Computed values

r²SCAN run on Ag₃Ca₄F₁₂ [Im-3] finished: calculated band gap of the insulating spin channel = 3.66 eV
r²SCAN run on CoNi2Sn4 [C2/m] finished: absolute value of the nuclear quadrupole coupling constant of nickel = 11.0 MHz, max. NQR freq. (Ni) = 5.50 MHz